{"formula": "K2PdAs", "sg": "Cmcm", "xc": "DFT-PBEsol", "mean atomic volume [Å3/atom]": 27.1}
{"formula": "W3NiP2", "sg": "P21/m", "xc": "DFT (r2SCAN)", "root-mean-square band velocity at E_F [10⁵ m/s]": 2.97}